According to HSE, CaYPd₆ (P4/mmm) has an electronic density of states near the Fermi level (within about 0.4 eV) of 0.357 states/eV per atom. At the OFR2 level, Irᵢ× in Ir₂Al₃ (P3̄m1) (supercell of 45 atoms) shows an electronic density of states near the Fermi level (within about 0.4 eV) of 0.439 states/eV per atom.